DFT results

compound; case; theory; remark; ¹¹⁵In C_Q [MHz]; quadrupole asymmetry parameter η
InGaZnO4 quenched into the amorphous state at 3 K ps⁻¹; "In atom (bonded to 5 O; 3.95 Å from the defect) at an O vacancy holding two H (charge +2; as one H on metal and a hydroxyl; the missing O was bonded to 1 In, 1 Ga and 1 Zn; nearest metals In at 2.0 Å, Ga at 2.0 Å, Zn at 2.5 Å, Zn at 2.9 Å and Ga at 2.9 Å)"; DFT-r2SCAN; "such values missed their lab check, which had only other elements; a learned potential made the glass"; -142; 0.60